Relaxed structures from a DFT study of interstitial Mg at the perfect basal screw dislocation in AlN (P63mc)

They can include metastable forms and reference structures, such as a clean host or a free molecule. Learned potentials proposed many of the starting structures, and made any amorphous part.

The defect in the dipole's cell (Al288MgN288, charge +2), relaxed in r2SCAN:
577
Lattice="16.2484 -14.9327 1.5532 16.1962 14.9327 -1.5536 0 0 12.4276" pbc="T T T"
N 22.726 7.248 -0.681
Al 22.642 5.429 -0.562
Al 10.133 7.769 -0.594
Al 20.908 7.809 -0.472
N 20.937 9.685 -0.455
Al 11.938 10.24 -0.453
Al 11.942 5.289 -0.376
N 11.929 7.187 -0.433
N 17.335 7.175 -0.356
Al 15.537 7.765 -0.352
N 15.543 9.66 -0.362
Al 17.336 10.253 -0.356
N 15.542 4.688 -0.262
N 20.946 4.698 -0.332
Al 17.329 5.279 -0.266
N 17.333 12.148 -0.294
Al 15.541 12.733 -0.275
N 11.923 2.2 -0.149
N 17.315 2.191 -0.076
Al 15.524 2.79 -0.106
Al 20.902 2.782 -0.069
Al 23.944 3.294 -0.15
N 15.544 -0.297 0.139
Al 17.327 0.291 0.13
N 22.629 2.108 0.062
N 25.451 2.215 0.112
Al 29.097 2.789 0.124
N 20.892 -0.34 0.229
Al 11.951 0.3 0.171
N 3.778 2.204 0.174
N 17.337 -2.79 0.305
Al 15.546 -2.194 0.279
Al 22.638 0.228 0.287
N 11.959 -2.785 0.363
Al 20.919 -2.235 0.408
N 10.193 -0.295 0.359
Al 10.174 -2.176 0.506
Al 7.443 2.799 0.516
N 10.165 -5.244 0.612
Al 22.753 -4.671 0.637
N 22.741 -2.749 0.617
N 7.44 4.695 0.581
Al 25.534 5.392 0.59
N 26.384 -5.257 0.934
Al 6.537 -4.653 0.93
N 23.725 4.788 0.861
N 9.214 7.184 0.943
Al 23.654 7.794 0.878
N 6.526 -2.763 0.958
Al 26.398 -2.204 1.028
Al 9.224 5.281 0.958
N 26.401 -0.294 1.149
N 20.031 7.178 1.1
Al 12.841 7.766 1.127
N 12.845 9.661 1.106
Al 20.028 10.263 1.121
N 28.181 -2.792 1.184
Al 4.734 -2.19 1.169
N 9.176 2.2 1.244
N 12.847 4.695 1.205
Al 20.013 5.287 1.224
N 14.636 7.178 1.202
Al 18.229 7.769 1.19
N 18.239 9.662 1.19
Al 14.641 10.246 1.191
Al 6.481 0.335 1.299
Al 28.19 0.28 1.349
N 18.233 4.685 1.297
Al 14.638 5.281 1.273
N 14.638 12.143 1.262
Al 18.233 12.74 1.267
N 4.721 -0.297 1.366
N 31.784 -0.302 1.412
Al 1.128 0.298 1.445
Al 12.833 2.799 1.391
N 14.618 2.198 1.461
N 19.96 2.171 1.48
Al 18.19 2.783 1.468
N 14.669 -12.747 1.637
N 28.156 2.186 1.643
Al 18.248 -12.135 1.683
N 12.862 -0.294 1.74
N 18.219 -0.313 1.712
Al 14.639 0.297 1.674
N 18.258 -10.237 1.829
Al 14.682 -9.652 1.833
N 14.649 -2.788 1.846
Al 19.997 0.275 1.754
Al 4.685 2.812 1.771
Al 26.412 2.822 1.779
N 12.885 -10.25 1.885
Al 20.049 -9.638 1.923
N 14.656 -7.759 1.906
Al 18.247 -7.17 1.929
N 18.242 -5.278 1.926
Al 14.655 -4.68 1.919
Al 12.861 -2.186 1.891
Al 18.229 -2.21 1.857
Al 9.219 0.289 1.905
Mg 23.784 1.928 1.858
N 6.437 2.185 1.934
N 20.045 -7.743 2.017
Al 12.871 -7.155 1.976
N 12.859 -5.27 1.996
Al 20.036 -4.704 2.003
N 20.019 -2.815 1.954
N 23.692 -0.227 2.044
N 9.236 -2.767 2.103
N 26.391 4.69 2.073
Al 6.505 5.276 2.123
N 9.268 -7.693 2.151
Al 23.668 -7.165 2.239
N 23.674 -5.253 2.212
Al 9.252 -4.659 2.192
Al 23.661 -2.181 2.186
N 22.74 7.131 2.439
N 7.455 -5.253 2.46
Al 25.466 -4.674 2.469
Al 7.455 -2.174 2.501
Al 22.734 5.22 2.532
Al 10.133 7.767 2.51
N 25.453 -2.748 2.552
N 10.156 4.695 2.559
Al 20.941 7.76 2.635
N 20.947 9.656 2.65
N 3.828 -2.781 2.724
N 7.498 -0.284 2.709
Al 11.942 5.289 2.731
N 11.93 7.187 2.674
N 15.543 9.66 2.744
Al 11.943 10.233 2.654
Al 29.096 -2.208 2.763
Al 25.513 0.17 2.769
Al 10.15 2.808 2.786
N 15.536 4.689 2.845
N 20.942 4.664 2.762
Al 17.324 5.281 2.84
N 17.334 7.175 2.751
Al 15.537 7.765 2.754
Al 17.336 10.251 2.751
N 17.334 12.145 2.812
Al 15.543 12.731 2.831
N 29.09 -0.305 2.894
N 2.031 -0.296 2.973
Al 3.812 0.314 2.966
Al 30.882 0.284 2.979
N 11.922 2.2 2.958
N 17.287 2.189 3.035
Al 15.507 2.791 3.003
Al 20.821 2.759 3.026
N 17.35 -12.737 3.211
Al 15.568 -12.147 3.212
N 15.534 -0.301 3.249
Al 17.315 0.288 3.239
N 22.448 2.015 3.219
N 25.37 2.138 3.249
Al 29.075 2.782 3.227
Al 11.95 0.299 3.278
N 3.779 2.203 3.281
N 15.567 -10.251 3.37
Al 17.36 -9.651 3.391
N 17.333 -2.796 3.416
Al 15.542 -2.197 3.388
N 20.869 -0.381 3.355
N 20.957 -10.222 3.476
Al 11.998 -9.641 3.473
N 11.958 -7.753 3.534
N 17.347 -7.758 3.473
Al 15.557 -7.167 3.463
N 15.548 -5.276 3.473
Al 17.343 -4.689 3.473
N 11.957 -2.789 3.47
Al 20.907 -2.253 3.52
N 10.192 -0.299 3.466
Al 20.956 -7.169 3.59
N 20.957 -5.267 3.577
Al 11.963 -4.673 3.56
Al 10.172 -2.18 3.614
Al 22.621 0.2 3.573
Al 7.443 2.798 3.623
Al 10.177 -7.134 3.709
N 10.164 -5.254 3.732
Al 22.749 -4.679 3.742
N 22.733 -2.764 3.722
N 7.44 4.695 3.688
Al 25.448 5.273 3.691
N 22.751 -7.754 3.766
N 26.385 -5.259 4.035
Al 6.536 -4.659 4.04
N 9.215 7.183 4.049
Al 23.644 7.761 3.97
N 6.525 -2.768 4.066
N 23.668 4.642 4.099
Al 9.225 5.28 4.065
Al 26.407 -2.233 4.163
N 20.033 7.169 4.207
Al 12.842 7.763 4.235
N 12.847 9.657 4.215
Al 20.033 10.251 4.221
N 28.192 -2.803 4.292
Al 4.735 -2.19 4.277
N 26.432 -0.336 4.307
N 12.847 4.694 4.312
Al 20.019 5.278 4.315
N 14.638 7.178 4.31
Al 18.233 7.765 4.294
N 18.241 9.658 4.296
Al 14.644 10.243 4.298
Al 6.481 0.335 4.406
N 9.176 2.198 4.351
Al 23.555 2.757 4.388
N 18.228 4.688 4.403
Al 14.637 5.282 4.382
N 14.645 12.139 4.37
Al 18.235 12.737 4.373
N 4.722 -0.297 4.473
N 31.787 -0.303 4.515
Al 1.13 0.296 4.55
Al 28.2 0.269 4.471
Al 12.829 2.799 4.5
N 14.612 2.198 4.574
N 19.904 2.171 4.596
Al 18.157 2.787 4.578
N 14.656 -12.747 4.741
Al 18.25 -12.136 4.789
N 12.858 -0.297 4.849
N 18.203 -0.318 4.824
Al 14.635 0.296 4.784
N 28.141 2.174 4.75
Al 26.373 2.778 4.849
N 18.258 -10.238 4.936
Al 14.675 -9.655 4.939
Al 19.974 0.278 4.853
Al 4.685 2.811 4.878
N 12.88 -10.258 4.992
Al 20.049 -9.641 5.03
N 14.655 -7.762 5.014
Al 18.248 -7.17 5.037
N 18.242 -5.278 5.035
Al 14.653 -4.682 5.027
N 14.646 -2.79 4.955
Al 12.857 -2.189 4.998
Al 18.225 -2.213 4.968
Al 9.219 0.287 5.011
N 6.438 2.184 5.041
N 20.044 -7.747 5.125
Al 12.869 -7.161 5.084
N 12.859 -5.275 5.105
Al 20.037 -4.702 5.119
N 20.019 -2.811 5.079
N 23.706 -0.331 5.147
N 9.233 -2.771 5.212
N 26.386 4.658 5.173
Al 6.505 5.274 5.231
N 9.242 -7.768 5.259
Al 23.666 -7.171 5.345
N 23.672 -5.262 5.317
Al 9.245 -4.663 5.3
Al 23.669 -2.229 5.304
N 7.454 -5.275 5.562
Al 25.469 -4.698 5.581
Al 7.453 -2.175 5.608
N 22.732 7.16 5.561
Al 10.136 7.76 5.62
N 25.459 -2.794 5.666
N 10.156 4.694 5.666
Al 22.713 5.279 5.653
Al 20.932 7.766 5.742
N 3.83 -2.788 5.829
N 7.497 -0.285 5.816
Al 25.44 0.229 5.839
Al 11.943 5.287 5.839
N 11.933 7.183 5.782
N 20.944 9.657 5.758
Al 11.943 10.233 5.761
Al 29.105 -2.213 5.87
Al 10.15 2.808 5.894
N 20.937 4.681 5.876
Al 17.327 5.283 5.948
N 17.337 7.176 5.86
Al 15.539 7.764 5.862
N 15.545 9.659 5.852
Al 17.338 10.249 5.858
N 17.336 12.144 5.92
Al 15.545 12.73 5.938
N 29.113 -0.313 6.001
N 22.587 2.129 5.969
N 15.538 4.69 5.953
N 2.032 -0.299 6.079
Al 3.812 0.313 6.073
Al 30.895 0.285 6.085
N 11.922 2.2 6.068
Al 15.504 2.792 6.116
Al 20.845 2.775 6.073
N 17.281 2.19 6.155
N 17.35 -12.739 6.315
Al 15.569 -12.147 6.312
Al 17.31 0.291 6.348
Al 29.086 2.785 6.315
N 15.532 -0.301 6.358
N 20.922 -0.324 6.449
Al 11.949 0.299 6.386
N 3.779 2.202 6.388
N 25.379 2.182 6.38
N 15.567 -10.251 6.474
Al 17.36 -9.651 6.497
N 17.331 -2.794 6.527
Al 15.54 -2.197 6.495
N 20.957 -10.224 6.584
Al 11.98 -9.651 6.568
N 11.951 -7.76 6.639
N 17.348 -7.757 6.581
Al 15.557 -7.167 6.57
N 15.549 -5.276 6.58
Al 17.342 -4.687 6.582
N 11.954 -2.793 6.578
Al 20.932 -2.224 6.624
N 10.191 -0.299 6.572
Al 22.684 0.28 6.571
Al 20.955 -7.173 6.698
N 20.956 -5.275 6.686
Al 11.957 -4.68 6.664
Al 10.171 -2.18 6.719
Al 7.443 2.798 6.731
Al 10.163 -7.158 6.796
N 10.158 -5.269 6.833
N 22.732 -2.79 6.835
N 7.44 4.694 6.796
Al 25.47 5.287 6.779
N 22.752 -7.757 6.874
Al 22.748 -4.693 6.852
N 26.39 -5.272 7.147
Al 6.536 -4.668 7.141
Al 23.652 7.774 7.078
N 6.526 -2.774 7.172
Al 26.409 -2.221 7.248
Al 23.694 2.782 7.177
N 23.685 4.667 7.213
Al 9.225 5.278 7.173
N 9.216 7.179 7.159
N 20.035 7.172 7.321
Al 12.842 7.764 7.342
N 12.847 9.659 7.323
Al 20.032 10.254 7.328
N 28.193 -2.802 7.397
Al 4.736 -2.195 7.382
N 26.437 -0.319 7.363
N 12.848 4.694 7.421
Al 20.018 5.282 7.423
N 14.638 7.178 7.418
Al 18.233 7.766 7.404
N 18.241 9.659 7.405
Al 14.643 10.243 7.405
Al 6.481 0.335 7.512
N 9.176 2.199 7.459
N 18.236 4.687 7.512
Al 14.639 5.282 7.49
N 14.643 12.14 7.476
Al 18.235 12.738 7.481
N 4.722 -0.3 7.579
N 31.791 -0.303 7.624
Al 28.21 0.267 7.561
Al 12.831 2.799 7.61
Al 1.133 0.297 7.657
N 14.615 2.198 7.687
N 19.967 2.187 7.674
Al 18.19 2.786 7.674
N 14.665 -12.747 7.841
N 28.188 2.174 7.846
Al 18.25 -12.137 7.894
N 18.227 -0.306 7.923
Al 14.635 0.297 7.892
Al 20.003 0.29 7.949
Al 26.451 2.797 7.915
N 18.258 -10.239 8.042
Al 14.675 -9.654 8.041
N 12.859 -0.297 7.956
Al 4.685 2.812 7.985
N 12.879 -10.255 8.09
Al 20.049 -9.641 8.138
N 14.653 -7.761 8.12
Al 18.25 -7.167 8.143
N 18.247 -5.272 8.142
Al 14.652 -4.681 8.132
N 14.646 -2.789 8.063
Al 12.857 -2.19 8.104
Al 18.233 -2.206 8.07
Al 9.219 0.289 8.117
N 6.436 2.184 8.148
N 20.044 -7.749 8.233
Al 12.866 -7.161 8.184
N 12.858 -5.275 8.209
Al 20.041 -4.692 8.221
N 20.029 -2.793 8.177
N 23.735 -0.321 8.211
N 9.235 -2.771 8.317
N 26.4 4.673 8.276
Al 6.505 5.276 8.339
N 9.245 -7.762 8.367
N 23.678 -5.265 8.427
Al 9.248 -4.663 8.401
Al 23.676 -2.225 8.39
Al 23.67 -7.172 8.454
N 7.455 -5.269 8.673
Al 25.474 -4.692 8.684
Al 7.455 -2.173 8.711
Al 22.71 5.282 8.742
N 22.744 7.154 8.677
Al 10.135 7.764 8.727
N 25.467 -2.782 8.764
N 10.157 4.694 8.774
N 3.83 -2.787 8.936
N 7.499 -0.284 8.921
Al 25.482 0.208 8.899
N 22.623 2.103 8.901
Al 11.943 5.288 8.946
N 11.932 7.185 8.889
Al 20.932 7.772 8.854
N 20.949 9.662 8.867
Al 11.941 10.237 8.868
Al 29.103 -2.213 8.975
Al 10.15 2.808 9.002
N 20.954 4.689 8.993
N 17.335 7.174 8.966
Al 15.537 7.765 8.969
N 15.543 9.659 8.96
Al 17.336 10.252 8.964
N 17.334 12.146 9.027
Al 15.542 12.732 9.046
N 29.107 -0.312 9.107
N 15.543 4.687 9.06
Al 17.329 5.279 9.055
N 2.032 -0.298 9.188
Al 3.812 0.315 9.18
Al 30.894 0.284 9.191
N 11.922 2.2 9.175
Al 15.524 2.789 9.222
Al 20.887 2.788 9.168
N 17.317 2.193 9.258
N 17.352 -12.739 9.421
Al 15.572 -12.147 9.416
Al 17.324 0.293 9.45
N 25.532 2.157 9.441
Al 29.105 2.785 9.424
N 15.542 -0.297 9.462
N 20.938 -0.31 9.549
Al 11.95 0.3 9.493
N 3.778 2.204 9.494
N 15.567 -10.25 9.579
Al 17.36 -9.65 9.602
N 17.336 -2.788 9.63
Al 15.544 -2.194 9.6
Al 22.708 0.268 9.627
N 20.957 -10.223 9.691
Al 11.999 -9.641 9.671
N 11.956 -7.754 9.747
N 17.348 -7.756 9.686
Al 15.557 -7.165 9.674
N 15.551 -5.273 9.686
Al 17.345 -4.684 9.687
N 11.956 -2.79 9.685
Al 20.938 -2.217 9.727
N 10.192 -0.296 9.678
Al 20.956 -7.17 9.803
N 20.96 -5.27 9.788
Al 11.961 -4.676 9.77
Al 10.173 -2.176 9.824
Al 7.443 2.799 9.838
Al 23.907 2.848 9.797
Al 10.171 -7.146 9.895
N 10.161 -5.263 9.938
N 22.74 -2.778 9.933
N 7.441 4.696 9.903
Al 25.534 5.322 9.888
N 22.752 -7.754 9.982
Al 22.751 -4.685 9.954
Al 6.536 -4.65 10.245
Al 23.658 7.82 10.175
N 26.388 -5.266 10.255
N 6.525 -2.762 10.277
Al 9.225 5.281 10.28
N 9.215 7.184 10.266
Al 26.406 -2.216 10.354
N 23.722 4.585 10.377
N 20.03 7.176 10.426
Al 12.841 7.766 10.449
N 12.845 9.662 10.431
Al 20.028 10.267 10.432
N 28.19 -2.797 10.504
Al 4.734 -2.187 10.487
N 26.424 -0.311 10.472
N 12.849 4.695 10.527
Al 20.012 5.284 10.537
N 14.637 7.178 10.524
Al 18.227 7.769 10.509
N 18.24 9.662 10.51
Al 14.642 10.245 10.513
Al 6.481 0.337 10.619
N 9.175 2.199 10.566
N 18.24 4.682 10.618
Al 14.64 5.281 10.596
N 14.64 12.142 10.584
Al 18.232 12.742 10.587
N 4.722 -0.295 10.686
N 31.786 -0.302 10.733
Al 28.208 0.264 10.669
Al 12.835 2.799 10.714
Al 1.13 0.298 10.765
N 14.621 2.198 10.787
N 20.041 2.195 10.793
Al 18.226 2.782 10.786
N 14.676 -12.748 10.95
Al 18.249 -12.135 11.001
N 18.235 -0.3 11.025
Al 14.64 0.298 10.997
N 28.212 2.171 10.962
N 18.257 -10.237 11.149
Al 14.681 -9.652 11.149
N 12.863 -0.294 11.061
Al 20.011 0.292 11.055
Al 4.684 2.813 11.092
Al 26.496 2.795 11.053
N 12.884 -10.253 11.198
Al 20.049 -9.639 11.244
N 14.656 -7.759 11.226
Al 18.249 -7.167 11.249
N 18.247 -5.273 11.247
Al 14.655 -4.678 11.238
N 14.649 -2.786 11.168
Al 12.86 -2.186 11.21
Al 18.237 -2.203 11.174
Al 9.219 0.289 11.225
N 20.045 -7.745 11.339
Al 12.872 -7.155 11.291
N 12.86 -5.27 11.316
Al 20.042 -4.694 11.322
N 20.031 -2.798 11.273
N 23.702 -0.29 11.306
N 6.436 2.186 11.255
N 9.238 -2.758 11.421
N 26.409 4.68 11.39
Al 6.505 5.277 11.445
N 9.246 -7.748 11.477
N 23.674 -5.254 11.535
Al 9.255 -4.644 11.504
Al 23.671 -2.212 11.488
Al 23.668 -7.165 11.561
N 7.463 -5.239 11.772
Al 25.47 -4.684 11.789
Al 7.455 -2.17 11.82
N 25.458 -2.77 11.867
N 10.156 4.695 11.88
N 3.827 -2.778 12.04
N 7.498 -0.282 12.029
Al 25.448 0.244 11.999
Al 29.099 -2.21 12.085
Al 10.15 2.809 12.107
N 29.098 -0.31 12.219
N 2.03 -0.295 12.295
Al 3.811 0.315 12.287
Al 30.887 0.285 12.302
N 17.352 -12.737 12.53
Al 15.571 -12.147 12.529
N 15.567 -10.25 12.688
Al 17.36 -9.65 12.71
N 20.957 -10.221 12.797
Al 12.015 -9.636 12.786
N 17.348 -7.757 12.792
Al 15.558 -7.165 12.782
N 15.55 -5.273 12.792
Al 17.345 -4.685 12.792
N 11.959 -7.749 12.852
Al 20.958 -7.166 12.909
N 20.963 -5.264 12.894
Al 11.966 -4.668 12.877
Al 10.183 -7.12 13.007
N 22.752 -7.753 13.088
